compound, symmetry, system, method, result
SrAl₂S₄, I422, under biaxial strain of -0.8% in the (110) plane, PET-OMat-S (machine-learned potential), strain-induced change in total energy 0.858 meV atom⁻¹; ⟨σ∥⟩ (tension positive) -0.724 GPa
Li₃N, Pm-3m, under uniaxial strain of -1.5% in the [001] direction, r2SCAN, strain-induced change in total energy 1.773 meV atom⁻¹; uniaxial stress σ (positive in tension) -2.221 GPa
TiO₂-II, Pbcn, under uniaxial strain of -1.2% in the [010] direction, SevenNet-0 (machine-learned potential), strain-induced change in total energy 0.806 meV atom⁻¹; uniaxial stress σ (positive in tension) -2.036 GPa
AgCuAl₂O₄, P-6m2, "ε_biax = +1% in the (0001) plane, all other strains zero", PBEsol, strain-induced change in total energy 1.893 meV atom⁻¹; ⟨σ∥⟩ (tension positive) 3.687 GPa